DFT results

According to HSE06, a neutral As interstitial in In5GaP4As2 in P3m1 (36-atom cell) has a calculated HOMO-LUMO gap of 0.000 eV.
At the rVV10 level, rhombohedral antimony tritelluride shows a calculated HOMO-LUMO gap of 0.061 eV.
At the r²SCAN+D3(BJ)-ATM level, iridium replacing silicon (site 2 of 5) in 15R-silicon carbide in R3m, rhombohedral (1 out of 20) shows a calculated HOMO-LUMO gap of 0.000 eV.
At the rVV10 level, carbon replacing selenium (site 1 of 2) in epsilon-indium monoselenide in P-6m2, hexagonal (1 out of 16) shows a calculated HOMO-LUMO gap of 0.000 eV.
According to HSE06, aluminum replacing thallium in PdTl2Br2Cl4 in I4/mmm, tetragonal (1 out of 8) has a calculated HOMO-LUMO gap of 0.965 eV.
According to r²SCAN50, cadmium replacing copper (site 2 of 2) in KCu2NbSe4 in Pm, monoclinic (1 out of 8) has a calculated HOMO-LUMO gap of 3.592 eV, a net spin magnetisation per cell of 1 Bohr magnetons and a largest local magnetic moment (spin contribution) of 0.673 Bohr magnetons.
According to PBEsol, Ga7AlSb8 in Pmm2, orthorhombic has a calculated HOMO-LUMO gap of 0.102 eV.
According to HSE06, CsK11Ga12H12 in C2/m, monoclinic (two dopants in close proximity) (remark: doubtful) has a calculated HOMO-LUMO gap of 0.080 eV.
At the HSE12s level, TiSe5 in Cmcm, orthorhombic (remark: doubtful: the k-points may have missed a band edge, or a crossing of bands) shows a calculated HOMO-LUMO gap of 0.034 eV.
According to HSE06+D3(BJ), a neutral vacancy on the selenium sublattice (site 2 of 6) in ScSb3Se6 in P1, triclinic (supercell of 30 atoms) has a calculated HOMO-LUMO gap of 0.129 eV.
According to HSE06, a neutral vacancy on the tellurium sublattice (site 3 of 8) in Hg10SSeTe8 in P1, triclinic (supercell of 40 atoms) has a calculated HOMO-LUMO gap of 0.128 eV.
At the HSE06 level, tungsten replacing uranium in Ba2UMnO6 in Fm-3m, cubic (1 out of 4) shows a calculated HOMO-LUMO gap of 1.440 eV, a net spin magnetisation per cell of 20 Bohr magnetons and a largest local magnetic moment (spin contribution) of 4.078 Bohr magnetons.
At the rVV10 level, MgTaRuIr in F-43m, cubic shows a calculated HOMO-LUMO gap of 0.000 eV.
According to SOGGA, a neutral H interstitial in Ge9Si in I-4 (40-atom cell) has a calculated HOMO-LUMO gap of 0.000 eV.
According to HSE06, iridium replacing palladium in pyrite-type palladium pernitride (1 out of 16) has a calculated HOMO-LUMO gap of 0.000 eV.
According to N12, germanium replacing gallium (site 2 of 5) in Ga5AlAs4Sb2 in Pmm2, orthorhombic (1 out of 10) has a calculated HOMO-LUMO gap of 0.000 eV.